HSE06 predicts that an iridium atom occupying a titanium lattice site (Ir_Ti) in anatase (titanium(IV) oxide) has a distance between Ir and its nearest neighbor O in the +1 charge state of 1.89 Å, a distance of the Ir atom from the lattice site, charge +1 of 0.04 Å, a distance between Ir and its nearest neighbor O in the 0 charge state of 1.91 Å, a distance of the Ir atom from the lattice site, charge 0 of 0.04 Å, a distance between Ir and its nearest neighbor O in the -1 charge state of 2.01 Å and a distance of the Ir atom from the lattice site, charge -1 of 0.01 Å. HSE06 predicts that Ir on Zr's site in ZrO2 (space group Pca21) has a distance between Ir and its nearest neighbor O in the 0 charge state of 1.96 Å, a distance of the Ir atom from the lattice site, charge 0 of 0.31 Å, a distance between Ir and its nearest neighbor O in the -1 charge state of 2.03 Å, a distance of the Ir atom from the lattice site, charge -1 of 0.40 Å, a distance between Ir and its nearest neighbor O in the -3 charge state of 1.99 Å and a distance of the Ir atom from the lattice site, charge -3 of 1.02 Å. DD-RSH-CAM gives an iridium atom occupying a hafnium lattice site (Ir_Hf) in ferroelectric orthorhombic hafnium(IV) oxide a distance between Ir and its nearest neighbor O in the 0 charge state of 1.96 Å, a distance of the Ir atom from the lattice site, charge 0 of 0.28 Å, a distance between Ir and its nearest neighbor O in the -1 charge state of 2.02 Å, a distance of the Ir atom from the lattice site, charge -1 of 0.37 Å, a distance between Ir and its nearest neighbor O in the -3 charge state of 1.99 Å and a distance of the Ir atom from the lattice site, charge -3 of 1.02 Å. HSE06 predicts that Ir on Zr's site in ZrSiO4 (space group I41/amd) has a distance between Ir and its nearest neighbor O in the +2 charge state of 1.94 Å, a distance of the Ir atom from the lattice site, charge +2 of 0.24 Å, a distance between Ir and its nearest neighbor O in the +1 charge state of 2.00 Å, a distance of the Ir atom from the lattice site, charge +1 of 0.24 Å, a distance between Ir and its nearest neighbor O in the 0 charge state of 1.97 Å and a distance of the Ir atom from the lattice site, charge 0 of 0.49 Å.